Calculated properties

RPBE ΔSCF on r2SCAN+rVV10 geometries gives a surface Rh atom (bonded to 9 Rh, and to Ru of the adsorbate; level with the adsorbate-free surface's top heavy atom; one of 2 alike) beside intact adsorbed Ru(EtCp)2 on clean Rh(111) surface (coverage 1.01 per nm²) (remark: its lab check passed, but had no case like this; partly dissociated, with a bond stretched by over 18%) a Rh 3d5/2 core-level binding energy (CLBE, Fermi-level reference, aligned to one measured peak) of 306.91 eV and a Rh 3d5/2 relative binding energy (substrate line set to zero) of -0.31 eV.